DFT results

ωB97X-D3(BJ) gives gaseous WCl4(OiPr)2 (name: tetrachlorodiisopropoxotungsten) a max. bond angle Cl-W-O of 95 degrees and a ∠O–W–O of 166 degrees.